DFT results

[WC] Zr2Pt6B (Fm-3m), at the lattice parameters of V2Pt6B: computed VBM–CBM gap = 0.00 eV
[BEEF-vdW] r-boron nitride (R3m), at a pressure of 1.5 GPa: mh* (harmonic average over directions) = 0.975 m0
[PET-OMat-S (machine-learned potential)] Au3AgIn5 (I-4m2): lowest ω_opt(Γ) (< 0 if imaginary) = 32.40 cm⁻¹
[BEEF-vdW] Ir4Au5Ni (P4/mmm): N(E) within ~0.2 eV of EF = 1.405 states/eV per atom, degree of spin polarisation around EF = -17.19 %, largest local spin magnetic moment μ_spin = 0.535 μ_B
[DFT-PBEsol] Sr2CuO2I (R-3m): G_Hill = 19.31 GPa, Hill Young's modulus EH = 51.30 GPa, elastic stiffness coefficient c11 = 82.74 GPa, elastic stiffness coefficient c12 = 40.10 GPa, elastic stiffness coefficient c13 = 30.68 GPa
[EAM (force field)] Zr3Ni4 (I4/mmm) (remark: doubtful: it relaxed to a cell whose proportions differ from the given one's by over 8%): bulk modulus B = 129 GPa
[DFT-r2SCAN] Sr2Mn2OSe2F2 (I4/mmm), spin-unpolarized: volume per atom = 15.8 Å3/atom
[HSE06+D3] POBr3 (Pmn21), on the lattice of POCl3: computed direct gap Eg,dir = 4.636 eV, mh* (harmonic average over directions) = 1.433 m0